Simulation summary

formula & space group & case & theory & result \\
\hline
TiSi & Cmmm & Bi substituting for Si, 1 in 16 & PET-OMat-S (machine-learned potential) & substitution energy 2.14 eV \\
Li$_{3}$Ga$_{2}$AlS$_{3}$O$_{3}$ & P1, #1 & - & WC & formation energy -1.64 eV/atom \\